Simulation summary

Ba8MgIn2 (C2/m) / r²SCAN / magnetisation μ0M 0.023 T / electron spin polarisation at εF 27 %
tetragonal Np2Co2In (P4/mbm, No. 127) / r²SCAN / magnetisation μ0M 0.73 T / electron spin polarisation at εF 56 %
Co2RhPt (P4/mmm) / r²SCAN / magnetisation μ0M 1.22 T / electron spin polarisation at εF -55 %
trigonal EuMgCdAs2 (P3m1, No. 156) / r²SCAN / magnetisation μ0M 0.66 T / electron spin polarisation at εF 96 %
triclinic Ca16Fe5Ti11O47 (P1, No. 1) / r2SCAN+U / magnetisation μ0M 0.065 T / electron spin polarisation at εF 40 %
LiInUBr6 (P-31c) / r2SCAN+U / magnetisation μ0M 0.074 T
monoclinic C8H14N4NiO8 (C2/c, No. 15) / r2SCAN+rVV10 / magnetisation μ0M 0.083 T
monoclinic Tl2Cr2TeS6 (C2/m, No. 12) / r²SCAN / magnetisation μ0M 0.27 T
Co2AlSi (P4/mmm) / r²SCAN / magnetisation μ0M 0.33 T / electron spin polarisation at εF 54 %
BaBiNpO2 (P1) / r2SCAN+rVV10 / magnetisation μ0M 0.30 T / electron spin polarisation at εF 48 %
UNb3O10 (Fddd) / r2SCAN+U / magnetisation μ0M 0.061 T
monoclinic Rb5US6 (C2/m, No. 12) / r2SCAN+rVV10 / magnetisation μ0M 0.030 T / electron spin polarisation at εF -99 %